First-principles data

Co2Pt4CuAl in Cm, (010) surface, 4.1 Å film by DFT-HSE06 => calculated electronic band gap 0.00 eV
HfRhSi in Pnma, (010) surface, 7.8 Å film by DFT-r2SCAN => work function Φ 4.44 eV
NaAlSi in P4/nmm, neutral Al-on-Na antisite, 24-atom cell, from the pure elements by PET-OMat-S (machine-learned potential) => E_f 1.36 eV
TaWIr6 in P4/mmm, neutral Ta-on-Ir antisite (site 1 of 2), 32-atom cell, from the pure elements by SOGGA (remark: doubtful: it includes the strain energy of another functional's geometry) => E_f 0.17 eV
Co3Zn in P4/mmm, (110) surface, 3.6 Å film by SOGGA => average DOS within approximately ±0.2 eV of the Fermi level 1.293 states/eV per atom, maximum site-projected spin moment 1.717 Bohr magnetons
ScYAs in P4/nmm, No. 129 by DFT-PBEsol => softest optical mode frequency at q = 0 (negative if unstable) 108.4 cm^-1
RbLi2BiCl6 in R-3, Si substituting for Bi, 1 in 4 by r2SCAN+rVV10 => total magnetic moment per cell 1 Bohr magnetons, maximum site-projected spin moment 0.341 Bohr magnetons
Ru₄Zr₅Hf in P4/mmm, No. 123 by DFT-HSE06 (remark: doubtful: it includes the strain energy of another functional's geometry) => enthalpy of formation -0.68 eV per atom